DFT results

## Lu3Li3SeS5 in Cm, monoclinic
DFT-HSE06 results
Debye temperature derived from elastic moduli: 294.6 K

## Zn2SnMgO4 in Cm, monoclinic
DFT-PBEsol results
Debye temperature derived from elastic moduli: 305.9 K

## AlFeMnTi in F-43m, cubic
DFT-PBEsol results
Debye temperature derived from elastic moduli: 561.8 K

## ordered Ba0.5Sr0.5Sn0.5Ge0.5N2 in I-4, tetragonal
DFT-r2SCAN results
Debye temperature derived from elastic moduli: 347.8 K

## AcAt3 in P63/m
DFT-PBEsol results
Debye temperature derived from elastic moduli: 110.3 K

## In3Pd2Sr2 in C2/m, monoclinic
DFT-PBEsol results
Debye temperature derived from elastic moduli: 218.9 K

## Sb2ScAlO6 in R3m
SevenNet-l3i5+D3(BJ) (machine-learned potential) results
Debye temperature derived from elastic moduli: 387.6 K

## ordered K0.25Na0.75H in Pm-3m, cubic
DFT (LDA) results
Debye temperature derived from elastic moduli: 456.9 K

## Zn3SeTe2 in P63mc, hexagonal
DFT-PBEsol results
Debye temperature derived from elastic moduli: 233.1 K

## MgIrP in Pnma
DFT-PBEsol results
Debye temperature derived from elastic moduli: 349.5 K

## Co2SnGe in P21/c
DFT-r2SCAN results
Debye temperature derived from elastic moduli: 368.9 K

## GaCuV2 in P21/m, monoclinic
DFT-PBEsol results
Debye temperature derived from elastic moduli: 408.8 K

## In3AsS2 in Immm
DFT-PBEsol results
Debye temperature derived from elastic moduli: 273.8 K

## Pb4Si4Ge3C5 in Imm2
PET-MAD-S 1.6 (machine-learned potential) results
Debye temperature derived from elastic moduli: 286.1 K

## ZnMnSc6N2 in R32, rhombohedral
MACE-MPA-0 (machine-learned potential) results
Debye temperature derived from elastic moduli: 425.1 K

## Al3Ca2Se6 in C2/m, monoclinic
DFT-r2SCAN results
Debye temperature derived from elastic moduli: 295.1 K

## CuI2Cl in P21/m, monoclinic
SevenNet-l3i5 (machine-learned potential) results
Debye temperature derived from elastic moduli: 104.8 K

## ScLuCF2 in C2/m, monoclinic
DFT-r2SCAN results
Debye temperature derived from elastic moduli: 458.4 K

## Al2MgBa in C2/m, monoclinic
DFT-r2SCAN results
Debye temperature derived from elastic moduli: 279.4 K

## Ga2Al6As6BiSb in Cm, monoclinic
PET-MAD-S 1.6 (machine-learned potential) results
Debye temperature derived from elastic moduli: 314.7 K

## Na5HCl4 in I4/mmm
WC results
Debye temperature derived from elastic moduli: 325.6 K

## NaCsPo in P4/nmm, tetragonal
DFT (LDA) results
Debye temperature derived from elastic moduli: 118.6 K

## Sc3AsSe2 in C2/m, monoclinic
DFT-HSE06 results
Debye temperature derived from elastic moduli: 395.6 K

## Ni2CoRu3Fe in Amm2, orthorhombic
PET-OMat-S (machine-learned potential) results
Debye temperature derived from elastic moduli: 480.4 K